Calculated properties

compound	symmetry	system	theory	calculated bandgap energy [eV]	experiment
CdTe	P63/mmc	-	revTPSS	0.0	CdTe (F-43m): band gap 1.5 eV (bulk)
TiSSe	-	ultrathin sheet, uniaxial ΔL/L0 = -2.4% along the in-plane direction orthogonal to a shortest lattice vector	LDA+SOC	0.0	-
GeTe2	P3221	-	mBJ	0.0	GeTe2 (cubic): optical gap 0.7 eV (film, annealed at 200 °C, crystallised, some Te-Te bonds, Tauc plot)
Hf2Te3S3	-	sheet, +3% biaxial strain in its plane	r2SCAN	0.4	-